Simulation summary

| Crystal | Case | Method | Remark | H(298 K) − ΣH(free reactants, 298 K) [kJ/mol] |
|---|---|---|---|---|
| the reactant complex of the gas-phase reaction Al(CH3CH(CH3)O)(CH3)2 + Si(OCH3)(OSiH3)3 → Al(OSi(OSiH3)3)(CH3)2 + CH3CH(CH3)OCH3 | singlet; second reactant: a molecular model of a methoxy group; surface modeled: silica | PW6B95-D3(BJ)//ωB97X-D3(BJ) | not checked against measurements | -109.2 |
| product complex of the gas-phase protolysis Cu(acac)2 + HCl → Cu(acac)Cl + Hacac | doublet; Hacac: acetylacetone (enol), acac: acetylacetonate | PW6B95-D3(BJ)//ωB97X-D3(BJ) | not checked against measurements | -34.6 |
| prereaction adduct in the vapor-phase silylation GaF3 + SiH2Cl2 → Ga(SiHCl2)F2 + HF | singlet | ωB97M-V//ωB97X-D3(BJ) | not checked against measurements | -56.2 |
| pre-reaction complex for the gas-phase abstraction reaction TiCl4 + H → TiCl3 + HCl | doublet | ωB97M-V//ωB97X-D3(BJ) | not checked against measurements | 1.4 |
| pre-reactive complex for the oxidative addition reaction RuCl2(CO)2 + Si2H6 → Ru(SiH3)2Cl2(CO)2 in the gas phase | singlet | r2SCAN-D4//ωB97X-D3(BJ) | not checked against measurements | -61.3 |
| the reactant complex of the gas-phase insertion NbF5 + SiCl2 → Nb(SiCl2F)F4 | singlet | PW6B95-D3(BJ)//ωB97X-D3(BJ) | not checked against measurements | -62.5 |
| intermediate complex in the ligand exchange IrF6 + SiH2I2 → IrF5I + SiH2FI in the gas phase | quartet, whose only reacting bonds are the old Ir-F and the new Si-F | PW6B95-D3(BJ)//ωB97X-D3(BJ) | not checked against measurements; strong spin-orbit coupling is left out | -94.0 |
| intermediate complex in the ligand exchange NbF5 + Al(CH3)2Cl → NbClF4 + Al(CH3)2F in the gas phase | singlet, with both the old and the new bonds | PBE0-D3(BJ)//ωB97X-D3(BJ) | not checked against measurements | -110.6 |